Q: What does HSE06 on r2SCAN geometries give for an O atom (bonded to 1 Ga and 3 Zn; 2.77 Å from the defect) at interstitial H (charge -1; as a hydroxyl; nearest metals Zn at 2.4 Å, Zn at 2.4 Å, Zn at 2.4 Å, Zn at 2.9 Å and Zn at 3.0 Å) in amorphous InGaZnO4 (remark: such values missed their lab check; a learned potential made the glass; metals trap two of the electrons, and in HSE06 such forms are almost never as stable as charge +1; includes a lasting rearrangement of the glass)?
A: The ¹⁷O quadrupolar coupling constant C_Q is 3.19 MHz.